First-principles data

compound	symmetry	method	calculated energy gap [eV]
TlAg$_{7}$Ga$_{8}$O$_{16}$	C2/m, no. 12	r2SCANh	2.0